Computed values

[hybrid DFT (HSE06)] LiZn(CO3)(OH) [Pmn21]: calculated minimum direct band gap = 5.93 eV, calculated energy gap including spin-orbit interaction = 5.93 eV
[DFT (r2SCAN)] monoclinic K₂BaPuO₆ (potassium barium plutonium oxide) [P2₁/c, No. 14]: formation enthalpy = -2.29 eV/atom
[DFT (r2SCAN)] trigonal intermetallic Li₇Pb₂ [P3̄m1, No. 164]: Fermi-level density of states = 0.22 per eV per atom
[DFT (r2SCAN)] Cd3O2F2 [P21/c]: shortest Cd–O bond length = 2.10 Å, shortest Cd–F bond length = 2.25 Å
[hybrid DFT (HSE06)] monoclinic Na₃CePu₂Se₆ (sodium cerium plutonium selenide) [C2/m, No. 12]: calculated minimum direct band gap = 2.43 eV
[r2SCAN+rVV10] RbZnUTe3 [P21/m]: absolute value of the spin moment μS at the U site (SOC included) = 2.61 μ_B, spin contribution to the total magnetic moment with SOC = 2.88 μB per formula unit
[r2SCAN+rVV10] triclinic C₁₄H₁₈N₄O₂ [P1̄, No. 2]: energy above the convex hull = 245 meV atom⁻¹, cohesive energy of the solid = 4.70 eV/atom, ρ = 1.39 g/cm3
[r2SCAN+rVV10] rhombohedral KAmPo₂ [R3̄m, No. 166]: polonium 6p occupation number per atom = 4.5, normalized first moment of the occupied Po 6p projected density of states about EF = -1.61 eV